Computed values

When hexagonal O3ScY (P63/mmc, No. 194) (ε_biax = +3% in the (0001) plane) is calculated with DFT-LDA, the volume per atom is 13.3 Å^3/atom. When Pt2Ge (P63/mmc) (on the lattice of Ni2Ge) is calculated with GGA-PBEsol, the density of states N(E) averaged over approximately E_F ± 0.2 eV is 0.397 states/eV per atom.